* amorphous InGaZnO4, O atom (bonded to 1 In, 2 Ga and 1 Zn; 3.47 Å from the defect) at interstitial H (charge -1; as a hydroxyl; nearest metals Ga at 2.5 Å, Ga at 2.5 Å, Zn at 2.6 Å, Zn at 3.0 Å and In at 3.3 Å): r²SCAN (remark: such values missed their lab check; a learned potential made the glass; it may ionize in a larger cell; metals trap two of the electrons, and in HSE06 such forms are almost never as stable as charge +1; includes a lasting rearrangement of the glass) ¹⁷O quadrupole coupling constant (C_Q) 2.88 MHz, electric field gradient asymmetry parameter 0.56
* amorphous In-Ga-Zn oxide (In:Ga:Zn = 1:1:4), O atom (bonded to 4 Zn; 3.81 Å from the defect) at interstitial H (charge +1; as a hydroxyl; nearest metals Zn at 2.3 Å, Zn at 2.4 Å, Zn at 2.4 Å, In at 2.5 Å and Zn at 2.6 Å): HSE06 on r2SCAN geometries (remark: such values missed their lab check; a learned potential made the glass; includes a lasting rearrangement of the glass) ¹⁷O quadrupole coupling constant (C_Q) -2.51 MHz
* amorphous oxide of In and Ga in the atomic ratio 3:1, O atom (bonded to 3 In; to 4 In without the defect; 3.24 Å from the defect) at an O vacancy holding one H (charge -1; as H on metal; the missing O was bonded to 3 In and 1 Ga; nearest metals Ga at 1.3 Å, In at 1.7 Å, In at 2.6 Å, In at 2.6 Å and In at 3.7 Å): r²SCAN (remark: such values missed their lab check; a learned potential made the glass; metals trap two of the electrons, and in HSE06 such forms are almost never as stable as charge +1) ¹⁷O quadrupole coupling constant (C_Q) 5.42 MHz, electric field gradient asymmetry parameter 0.63
* amorphous oxide with a metal composition of In:Ga:Zn = 4:1:1, O atom (bonded to 4 In at 2.12 to 2.30 Å), pristine, quenched model 4: LAK on r2SCAN geometries (remark: such values missed their lab check; a learned potential made the glass) ¹⁷O quadrupole coupling constant (C_Q) -1.36 MHz
* amorphous oxide with a metal composition of In:Ga:Zn = 5:1:6, O atom (bonded to 4 Zn; 2.95 Å from the defect) at an O vacancy holding one H (charge -1; as H on metal; the missing O was bonded to 2 In and 2 Zn; nearest metals In at 1.6 Å, In at 1.9 Å, In at 2.5 Å, Zn at 2.5 Å and Zn at 2.8 Å): LAK on r2SCAN geometries (remark: such values missed their lab check; a learned potential made the glass; it may ionize in a larger cell; metals trap two of the electrons, and in HSE06 such forms are almost never as stable as charge +1; includes a lasting rearrangement of the glass) ¹⁷O quadrupole coupling constant (C_Q) -3.65 MHz
* amorphous In-Zn oxide (In:Zn = 1:5), O atom (bonded to 1 In and 3 Zn; 3.59 Å from the defect) at an O vacancy holding one H (charge -1; as H on metal; the missing O was bonded to 4 Zn; nearest metals Zn at 1.8 Å, Zn at 1.9 Å, Zn at 2.1 Å, Zn at 2.7 Å and Zn at 3.1 Å): r²SCAN (remark: such values missed their lab check; a learned potential made the glass; it may ionize in a larger cell; metals trap two of the electrons, and in HSE06 such forms are almost never as stable as charge +1) ¹⁷O quadrupole coupling constant (C_Q) -2.95 MHz, electric field gradient asymmetry parameter 0.54
* amorphous oxide with a metal composition of In:Ga:Zn = 10:1:1, O atom (bonded to 4 In at 2.10 to 2.45 Å), pristine, quenched model 4: r²SCAN (remark: such values missed their lab check; a learned potential made the glass) ¹⁷O quadrupole coupling constant (C_Q) 2.51 MHz, electric field gradient asymmetry parameter 0.47
* amorphous oxide of In and Ga in the atomic ratio 1:1, O atom (bonded to 2 In and 1 Ga; 3.60 Å from the defect) at interstitial H (charge -1; as a hydroxyl; nearest metals Ga at 2.6 Å, In at 2.6 Å, In at 2.6 Å, In at 2.7 Å and In at 3.2 Å): r²SCAN (remark: such values missed their lab check; a learned potential made the glass; it may ionize in a larger cell; metals trap two of the electrons, and in HSE06 such forms are almost never as stable as charge +1) ¹⁷O quadrupole coupling constant (C_Q) 6.12 MHz, electric field gradient asymmetry parameter 0.23
* amorphous oxide with a metal composition of In:Ga:Zn = 2:1:2, O atom (bonded to 1 In, 2 Ga and 1 Zn; 2.80 Å from the defect) at an O vacancy holding one H (charge +1; as H on metal; the missing O was bonded to 2 Ga and 1 Zn; nearest metals Ga at 1.8 Å, Zn at 2.1 Å, Ga at 2.3 Å, Zn at 2.9 Å and In at 3.2 Å): HSE06 on r2SCAN geometries (remark: such values missed their lab check; a learned potential made the glass) ¹⁷O quadrupole coupling constant (C_Q) 3.24 MHz
* amorphous oxide with a metal composition of In:Ga:Zn = 4:2:3, O atom (bonded to 1 In and 2 Zn; 3.48 Å from the defect) at an O vacancy (charge 0; the missing O was bonded to 3 In; nearest metals In at 1.6 Å, In at 2.0 Å, In at 2.2 Å, Ga at 3.0 Å and Zn at 3.2 Å): LAK on r2SCAN geometries (remark: such values missed their lab check; a learned potential made the glass) ¹⁷O quadrupole coupling constant (C_Q) 4.16 MHz
* amorphous oxide with a metal composition of In:Ga:Zn = 1:3:6, O atom (bonded to 1 Ga and 2 Zn; 2.95 Å from the defect) at an O vacancy (charge 0; the missing O was bonded to 1 Ga and 3 Zn; nearest metals Ga at 1.6 Å, Zn at 1.6 Å, Zn at 1.9 Å, Zn at 2.5 Å and Zn at 3.3 Å): HSE06 on r2SCAN geometries (remark: such values missed their lab check; a learned potential made the glass) ¹⁷O quadrupole coupling constant (C_Q) 4.09 MHz
* amorphous Ga-Zn oxide (Ga:Zn = 2:1), O atom (bonded to 3 Ga and 1 Zn; 3.21 Å from the defect) at an O vacancy (charge 0; the missing O was bonded to 2 Ga and 2 Zn; nearest metals Ga at 1.4 Å, Ga at 1.6 Å, Zn at 2.1 Å, Zn at 2.6 Å and Ga at 3.4 Å): LAK on r2SCAN geometries (remark: such values missed their lab check; a learned potential made the glass) ¹⁷O quadrupole coupling constant (C_Q) -3.26 MHz
* amorphous Ga-Zn oxide (Ga:Zn = 1:1), O atom (of a hydroxyl; neighbours Ga at 1.85 Å (which has 4 O), Zn at 2.03 Å (4 O), Zn at 2.47 Å (3 O); H at 0.977 Å; 0.98 Å from the defect) at interstitial H (charge -1; as a hydroxyl; nearest metals Ga at 2.5 Å, Ga at 2.5 Å, Zn at 2.5 Å, Zn at 2.6 Å and Zn at 2.8 Å): LAK on r2SCAN geometries (remark: such values missed their lab check; a learned potential made the glass; metals trap two of the electrons, and in HSE06 such forms are almost never as stable as charge +1) ¹⁷O quadrupole coupling constant (C_Q) -6.97 MHz, electric field gradient asymmetry parameter 0.74
* amorphous oxide with a metal composition of In:Ga:Zn = 1:3:2, O atom (bonded to 2 In and 2 Zn at 1.95 to 2.14 Å), pristine, quenched model 2: r2SCAN with semicore states (remark: such values missed their lab check; a learned potential made the glass) ¹⁷O quadrupole coupling constant (C_Q) -2.22 MHz
* amorphous oxide of Ga and Zn in the atomic ratio 1:2, O atom (bonded to 3 Zn; to 4 Zn without the defect; 3.53 Å from the defect) at interstitial H (charge +1; as a hydroxyl; nearest metals Zn at 2.5 Å, Zn at 2.5 Å, Zn at 2.5 Å, Zn at 2.9 Å and Ga at 2.9 Å): LAK on r2SCAN geometries (remark: such values missed their lab check; a learned potential made the glass) ¹⁷O quadrupole coupling constant (C_Q) 4.71 MHz
* amorphous oxide with a metal composition of In:Ga:Zn = 2:3:1, O atom (bonded to 3 Ga; 3.59 Å from the defect) at an O vacancy (charge 0; the missing O was bonded to 2 In and 1 Ga; nearest metals In at 2.2 Å, In at 2.3 Å, Ga at 2.9 Å, In at 3.0 Å and Zn at 3.4 Å): HSE06 on r2SCAN geometries (remark: such values missed their lab check; a learned potential made the glass; it may ionize in a larger cell) ¹⁷O quadrupole coupling constant (C_Q) 5.68 MHz
* amorphous oxide of In and Ga in the atomic ratio 2:1, O atom (bonded to 2 In and 2 Ga at 1.94 to 2.23 Å), pristine, quenched model 2: HSE06 on r2SCAN geometries (remark: such values missed their lab check; a learned potential made the glass; the sign means little, as η is near 1) ¹⁷O quadrupole coupling constant (C_Q) 1.19 MHz
* amorphous In-Ga-Zn oxide (In:Ga:Zn = 3:1:2), O atom (bonded to 4 In; 3.90 Å from the defect) at an O vacancy (charge +2; the missing O was bonded to 2 In and 2 Zn; nearest metals Zn at 2.1 Å, In at 2.4 Å, In at 2.5 Å, Zn at 2.5 Å and In at 3.2 Å): HSE06 on r2SCAN geometries (remark: such values missed their lab check; a learned potential made the glass) ¹⁷O quadrupole coupling constant (C_Q) -3.27 MHz
* amorphous In-Ga-Zn oxide (In:Ga:Zn = 3:2:1), O atom (bonded to 3 In; 3.78 Å from the defect) at an O vacancy (charge +2; the missing O was bonded to 2 In and 1 Ga; nearest metals In at 2.0 Å, In at 2.4 Å, Ga at 2.6 Å, Ga at 3.0 Å and Ga at 3.4 Å): r²SCAN (remark: such values missed their lab check; a learned potential made the glass) ¹⁷O quadrupole coupling constant (C_Q) 4.95 MHz, electric field gradient asymmetry parameter 0.72
* amorphous In-Ga-Zn oxide (In:Ga:Zn = 3:1:1), O atom (bonded to 2 In and 2 Zn; 3.45 Å from the defect) at interstitial H (charge -1; as a hydroxyl; nearest metals Ga at 2.4 Å, Zn at 2.7 Å, Ga at 2.8 Å, Zn at 2.8 Å and Zn at 3.0 Å): r²SCAN (remark: such values missed their lab check; a learned potential made the glass; it may ionize in a larger cell; metals trap two of the electrons, and in HSE06 such forms are almost never as stable as charge +1; includes a lasting rearrangement of the glass) ¹⁷O quadrupole coupling constant (C_Q) -1.47 MHz, electric field gradient asymmetry parameter 0.84
* amorphous oxide of In and Ga in the atomic ratio 1:5, O atom (bonded to 3 Ga; 3.15 Å from the defect) at interstitial H (charge +1; as a hydroxyl; nearest metals Ga at 2.3 Å, Ga at 2.6 Å, Ga at 2.6 Å, Ga at 2.7 Å and Ga at 2.9 Å): r²SCAN (remark: such values missed their lab check; a learned potential made the glass) ¹⁷O quadrupole coupling constant (C_Q) 5.53 MHz, electric field gradient asymmetry parameter 0.33
* amorphous oxide with a metal composition of In:Ga:Zn = 2:2:1, O atom (bonded to 2 Ga and 1 Zn at 1.82 to 2.04 Å), pristine, quenched model 4: r2SCAN with semicore states (remark: such values missed their lab check; a learned potential made the glass) ¹⁷O quadrupole coupling constant (C_Q) 6.13 MHz
* amorphous oxide with a metal composition of In:Ga:Zn = 1:2:1, O atom (bonded to 1 In and 2 Ga at 1.84 to 2.19 Å), pristine, quenched model 3: LAK on r2SCAN geometries (remark: such values missed their lab check; a learned potential made the glass) ¹⁷O quadrupole coupling constant (C_Q) 5.13 MHz
* amorphous oxide of In and Zn in the atomic ratio 1:3, O atom (bonded to 1 In and 3 Zn; 3.20 Å from the defect) at interstitial H (charge -1; as a hydroxyl; nearest metals Zn at 2.2 Å, In at 2.4 Å, Zn at 2.5 Å, In at 2.6 Å and Zn at 2.6 Å): HSE06 on r2SCAN geometries (remark: such values missed their lab check; a learned potential made the glass; it may ionize in a larger cell; metals trap two of the electrons, and in HSE06 such forms are almost never as stable as charge +1; includes a lasting rearrangement of the glass) ¹⁷O quadrupole coupling constant (C_Q) 1.68 MHz